B in the Σ11 (332) symmetric grain boundary with a [1-10] tilt axis in bcc W, 1.06 solute atoms per nm² / DFT (PBEsol) (remark: the same calculation in r2SCAN missed its lab check) / min. E_seg, E(most stable segregation site) − E(most stable site in bulk W) -2.93 eV